| Crystal | Case | Functional | Remark | Result |
|---|---|---|---|---|
| hydroxylated anatase TiO2(001), with 4.7 terminal OH per nm² | reaction O-H* + O-Ti(OiPr)3* → (O)2Ti(OiPr)2* + iPrOH (later ligand exchange; following O-H* + Ti(OiPr)4 → O-Ti(OiPr)3* + iPrOH; the grafted Ti is bonded to one O and one OH of the surface), 1.28 nm² cell | ωB97M-V//r2SCAN+rVV10 | not checked against measurements | overall reaction energy, products separated 1.49 eV; reaction energy to the separated products at the best site found 0.59 eV; ΔE_rxn (adsorbed products, before desorption) 0.10 eV; desorption energy of the gas-phase product 1.39 eV |
| Al(C2H5)F* → AlF* + C2H5* on Al/Co-terminated CoAl(110) | - | r2SCAN+rVV10//rev-vdW-DF2 | this method puts whole depositions too far uphill; the slab's lower magnetic state isn't used | reaction energy at infinite separation of the adsorbed species -0.43 eV |
| reaction HMe-amd* → Me-amd* + H* on Ir(111) | HMe-amd: N,N'-dimethylacetamidine, Me-amd: N,N'-dimethylacetamidinate | RPBE//rev-vdW-DF2 | not checked against measurements | reaction energy at infinite separation of the adsorbed species -0.44 eV |
| a-SiO2 (4.1 OH/nm²) | reaction O-H* + Zr(NMe2)4 → O-Zr(NMe2)3* + HNMe2 (Zr(NMe2)4 = tetrakis(dimethylamido)zirconium) at a full inhibitor layer of bis(dimethylamino)dimethylsilane (bound by SiMe2(NMe2)2 + H* → SiC4H12N* + C2H7N; 2.1 per nm²), less one molecule per cell,, 1.45 nm² cell | HSE06-D3(BJ)//r2SCAN+rVV10 | not checked against measurements; one patch of a glass that a learned potential made; the reference layer relaxed to a lower form; the slab has a lower form | final-state energy with products adsorbed, relative to reactants at infinite separation -2.12 eV; overall reaction energy, separated reactants to separated products -1.51 eV |
| reaction NbCl5* + SiH3* → NbCl4* + SiH3Cl* on the Si-terminated NbSi2(10-12) surface | - | rev-vdW-DF2 | this method puts whole depositions too far uphill | reaction energy at infinite separation of the adsorbed species -0.05 eV |
| bare W(110) | reaction MoCl5 → MoCl4* + Cl* at a full inhibitor layer of diethyl sulfide (bound by Et2S → C2H5S* + C2H5*; 2.7 per nm²), 1.48 nm² cell | rev-vdW-DF2//r2SCAN+rVV10 | not checked against measurements; the inhibitors move aside, over an unknown barrier | final-state energy with products adsorbed, relative to reactants at infinite separation -2.84 eV |
| the reaction CHCHCCCH* → CHCHCCC* + H* on Ni/Si-terminated NiSi(111) | - | RPBE//rev-vdW-DF2 | not checked against measurements | reaction energy at infinite separation of the adsorbed species 0.59 eV |
| surface step CuI* + Si* → Cu* + SiI* on a Cu(111) surface | - | optB88-vdW//rev-vdW-DF2 | this method puts whole depositions too far uphill | reaction energy at infinite separation of the adsorbed species 0.31 eV |
| bond cleavage in Ta(NH)Br* yielding Ta(NH)* + Br* on ε-TaN(10-11) terminated by N atoms | - | RPBE//rev-vdW-DF2 | this method puts whole depositions too far uphill | reaction energy at infinite separation of the adsorbed species 0.50 eV |
| Rh(111) with 1.0×10¹⁴ Br/cm² on its terrace | etch step *RhBr2 + *Br → RhBr3(g) (the Rh is an adatom, and takes Br from the terrace), 0.99 nm² cell | r2SCAN+rVV10 | not checked against measurements; r2SCAN+rVV10's magnetism here may be an artefact | reaction energy, final state the adsorbed product in its most stable form found 0.28 eV |
| dissociation of adsorbed HCO into CO* and H* on Al-terminated Al3Ti(110) | - | optB88-vdW//rev-vdW-DF2 | not checked against measurements | reaction energy at infinite separation of the adsorbed species 0.03 eV |
| clean Si(001) 2×1 | reaction Pb (adatom) + Si (top layer) → Pb (top layer) + Si (adatom) (an adatom's exchange into the top layer), 2.36 nm² cell | RPBE//r2SCAN+rVV10 | not checked against measurements | energy of reaction 0.39 eV |